{"formula": "HfPtSe2Te2", "sg": "Cm", "xc": "r²SCAN+D3(BJ)", "lattice constant a [Å]": 14.08, "lattice constant b [Å]": 3.829, "lattice constant c [Å]": 6.447, "density [g/cm³]": 8.391, "mean distance to the nearest neighbour [Å]": 2.606, "β of the conventional cell [°]": 116.4}
{"formula": "TaNb₂W₈", "sg": "No. 12", "xc": "DFT-r2SCAN", "lattice constant a [Å]": 16.34, "lattice constant b [Å]": 3.191, "lattice constant c [Å]": 7.158, "density [g/cm³]": 16.95, "mean distance to the nearest neighbour [Å]": 2.750, "β of the conventional cell [°]": 105.2}